Computed values

RPBE predicts that MnP-type NiSi in Pnma (remark: doubtful: it includes the strain energy of another functional's geometry) has a heat of formation of -0.41 eV atom⁻¹. Experimentally, it has a formation enthalpy of -20.6 kcal/mol (298 K).
PBEsol predicts that FeGeNi₄O₈ in F-43m (remark: not the ground state; doubtful: it includes the strain energy of another functional's geometry) has a heat of formation of -1.10 eV atom⁻¹.
PBEsol gives Sr₂ZrSnO₆ in P4/mbm (remark: doubtful: it includes the strain energy of another functional's geometry) a heat of formation of -2.88 eV atom⁻¹.
MACE-MPA-0 (machine-learned potential) gives CoCu₂Ti in P4mm a heat of formation of -0.13 eV atom⁻¹.